Calculated properties

Formula & Case & Functional & Remark & Energy relative to AbC AcA stacking [meV per unit cell] & Interlayer spacing between the facing atomic planes [Å] \\
\hline
an antiparallel bilayer of H-WTe2 on PtS2 in AbC CbC stacking & sites lettered from the bottom, anions in capitals, strained to a common lattice & rev-vdW-DF2 & not checked against measurements; sensitive to the choice of valence shells & 114.87 & 3.875 \\